DFT results

rhombohedral CaZr4(PO4)6 [No. 148], at 300 kelvin | DFT (r2SCAN) | polycrystalline lattice thermal conductivity (100 nm grain size): 1.4 W/(m·K) | anharmonic phonon line width in % of frequency (heat-capacity-weighted average): 3.2